Calculated properties

BeZnS$_2$ in P$\bar{4}$m2 (under uniaxial strain of -3.6% in the [001] direction) was studied in SCAN, where its hole mass (harmonic mean over directions) equals 0.453 m_e, its energy relative to the unstrained cell equals 6.164 meV/atom and its uniaxial stress, positive in tension equals -3.072 GPa.